antipolar o-HfO<sub>2</sub> (100) film (Pbca, freestanding, 7 cation layers thick), indices defined for lattice constants 10.0, 5.2, 5.0 Å, nothing adsorbed / r2SCAN+rVV10 (remark: this method missed its lab check) / change from the bulk in the spacing between cation layers 1 and 2 (counted from the face with the higher vacuum level): -1.9 % / change from the bulk in the spacing between cation layers 2 and 3 (counted from the face with the higher vacuum level): 12.6 % / change from the bulk in the spacing between cation layers 3 and 4 (counted from the face with the higher vacuum level): -0.4 % / change from the bulk in the spacing between cation layers 4 and 5 (counted from the face with the higher vacuum level): 0.1 % / change from the bulk in the spacing between cation layers 5 and 6 (counted from the face with the higher vacuum level): 0.2 % / change from the bulk in the spacing between cation layers 6 and 7 (counted from the face with the higher vacuum level): -2.2 %